Computed values

According to TASK on r2SCAN geometries, heavily doped ZnTe (F-43m) with 1.56% substitution of Te by As ([As] = 2.8×10²⁰ cm⁻³) (neutral dopants in a periodic supercell, lattice constants fixed at the undoped r2SCAN+rVV10 values, without SOC) (remark: the same calculation in HSE06 missed its lab check) has a BM shift (undoped host, RBA, same hole density p) of 0.199 eV, an optical mass m_opt of the pristine host in the rigid-band approximation (RBA) at equivalent hole doping of 0.507 m_0 and an unscreened plasma frequency ħω_p (rigid-band model of the undoped host, same hole density) of 0.869 eV.
At the TASK on r2SCAN geometries level, CdTe (F-43m) with P on 3.12% of the Te sites (4.5×10²⁰ cm⁻³) (periodic array of neutral dopants, at the undoped r2SCAN+rVV10 lattice, no spin-orbit coupling) (remark: the same calculation in HSE06 missed its lab check) shows an increase in the optical absorption threshold energy of 0.203 eV, a m*h,opt of 0.635 m_0 and an unscreened plasma frequency of 0.990 eV.